When Cd4MgHgSe4Te2 (Pmm2) is calculated with r2SCAN0+SOC, the theoretical smallest valence-to-conduction band gap at the same k-point is 1.847 eV. We ran HSE06 on the barium strontium titanium oxide Ba2Sr4TiO8 (No. 139) and found that its theoretical smallest valence-to-conduction band gap at the same k-point is 3.988 eV and its median optical transition energy is 9.887 eV. We ran TASK on BiSH (P3m1) and found that its theoretical smallest valence-to-conduction band gap at the same k-point is 1.802 eV. When the molybdenum ruthenium telluride Mo2RuTe4 (No. 2) is calculated with BEEF-vdW (remark: doubtful: the gap is so narrow that the bands may be crossed or inverted), the theoretical smallest valence-to-conduction band gap at the same k-point is 0.123 eV. When the scandium iridium oxide Sc3IrO6 (No. 148) is calculated with GW (G0W0 from r2SCAN), the theoretical smallest valence-to-conduction band gap at the same k-point is 3.918 eV. We ran r2SCAN+rVV10+SOC on C16H11BrO (No. 1) and found that its theoretical smallest valence-to-conduction band gap at the same k-point is 2.330 eV. When the indium gallium phosphide InGa3P4 (No. 156) ((10-10) in-plane biaxial strain of -3%, no out-of-plane cell relaxation) is calculated with r2SCAN+rVV10, the theoretical smallest valence-to-conduction band gap at the same k-point is 1.097 eV. When the lead zirconium tin oxide Pb2ZrSnO6 (No. 25) (under biaxial strain of -1% in the (001) plane) is calculated with evGW@r2SCAN, the theoretical smallest valence-to-conduction band gap at the same k-point is 4.076 eV. When AsBGaP (No. 160) is calculated with evGW0@r2SCAN, the theoretical smallest valence-to-conduction band gap at the same k-point is 2.162 eV. When CoPS (No. 14) is calculated with r2SCAN, the theoretical smallest valence-to-conduction band gap at the same k-point is 0.979 eV. When Na2PbSe4Si (No. 121) is calculated with HSE06, the theoretical smallest valence-to-conduction band gap at the same k-point is 2.315 eV and the median optical transition energy is 5.637 eV. When the magnesium mercury zinc telluride Mg2HgZnTe4 (No. 6) is calculated with HSE06, the theoretical smallest valence-to-conduction band gap at the same k-point is 1.464 eV and the harmonic mean of the directional hole effective masses is 0.244 mₑ. When the tin platinum selenide Sn3Pt2Se10 (No. 164) is calculated with mBEEF (remark: doubtful: the gap is so narrow that the bands may be crossed or inverted), the theoretical smallest valence-to-conduction band gap at the same k-point is 1.069 eV. We ran rev-vdW-DF2 on Br3GeH4N (No. 146) (remark: doubtful: it relaxed to a cell whose proportions differ from the given one's by over 8%) and found that its theoretical smallest valence-to-conduction band gap at the same k-point is 1.320 eV. We ran GW (G0W0 from r2SCAN) on Ga8S3Se5 (No. 156) (under an applied pressure of 2 GPa) and found that its theoretical smallest valence-to-conduction band gap at the same k-point is 2.320 eV. We ran MS2 on AcInOSe2 (No. 129) and found that its theoretical smallest valence-to-conduction band gap at the same k-point is 1.413 eV. When the cesium cadmium scandium chloride Cs4CdSc2Cl12 (No. 166) (strained +2.25% in shear between [11-20] and [1-100]) is calculated with HSE06, the theoretical smallest valence-to-conduction band gap at the same k-point is 5.004 eV, the ΔE vs. the undeformed cell is 0.561 meV/atom and the shear stress component is 0.247 GPa. When Ge2SeTe (No. 11) (strained +1.12% in shear between [100] and [010]) is calculated with GW (G0W0 from PBE) (remark: doubtful: the step to a band edge, which was taken from another method's bands, may not hold here), the theoretical smallest valence-to-conduction band gap at the same k-point is 0.427 eV. When GaGeNaSe4 (No. 82) is calculated with HSE06, the theoretical smallest valence-to-conduction band gap at the same k-point is 3.123 eV and the harmonic mean of the directional hole effective masses is 0.860 mₑ. We ran r2SCAN on the silver aluminum sulfide AgAlS2 (No. 160) and found that its theoretical smallest valence-to-conduction band gap at the same k-point is 2.242 eV. In experiments on AgAlS2 (chalcopyrite, I-42d), the band gap is 3.13 eV. When BrCl14P3 (No. 87) (-3% uniaxial strain parallel to [110]) is calculated with PBEsol, the theoretical smallest valence-to-conduction band gap at the same k-point is 2.019 eV. We ran HSE06 on the indium gallium aluminum arsenide InGa2Al3As6 (No. 156) and found that its theoretical smallest valence-to-conduction band gap at the same k-point is 1.391 eV. When the lanthanum tin lead oxide La4SnPbO10 (No. 10) (+1.5% uniaxial strain parallel to [010]) is calculated with LDA, the theoretical smallest valence-to-conduction band gap at the same k-point is 1.359 eV. When MgCd3SSe3 (P3m1) is calculated with PBEsol, the theoretical smallest valence-to-conduction band gap at the same k-point is 0.970 eV. We ran SCAN on BaNa2S3SeSi (No. 1) and found that its theoretical smallest valence-to-conduction band gap at the same k-point is 3.157 eV. We ran r2SCAN on As2Cs2CuKRb2 (No. 166) and found that its theoretical smallest valence-to-conduction band gap at the same k-point is 1.162 eV. We ran HSE06 on HfIn2O7Si (No. 8) (+1.6% uniaxial strain parallel to [001]) and found that its theoretical smallest valence-to-conduction band gap at the same k-point is 4.487 eV, its ΔE vs. the undeformed cell is 1.072 meV/atom and its uniaxial stress σ (positive in tension) is 1.751 GPa. When the cadmium zinc hafnium selenide CdZnHfSe4 (No. 82) is calculated with PBE0, the theoretical smallest valence-to-conduction band gap at the same k-point is 3.664 eV. We ran LDA on the cadmium beryllium telluride Cd2Be3Te5 (No. 119) and found that its theoretical smallest valence-to-conduction band gap at the same k-point is 1.551 eV. When the rubidium rhodium sulfide RbRhS2 (No. 166) is calculated with GW (G0W0 from r2SCAN), the theoretical smallest valence-to-conduction band gap at the same k-point is 2.057 eV. We ran HSE06 on the tin vanadium oxide SnV2O6 (No. 15) (cell parameters taken from SnNb2O6) and found that its theoretical smallest valence-to-conduction band gap at the same k-point is 1.692 eV and its median optical transition energy is 4.743 eV. We ran HSE06+D3(BJ) on S (No. 14) (under biaxial strain of -2.4% in the (100) plane) and found that its theoretical smallest valence-to-conduction band gap at the same k-point is 3.341 eV.